Calculations on Al5Ga7C3 [P1] with PBE+D3 (remark: doubtful: it includes the strain energy of another functional's geometry) yield an alloy formation enthalpy from the R-3m parent compounds Ga<sub>4</sub>C and Al<sub>4</sub>C of -11.57 meV atom⁻¹.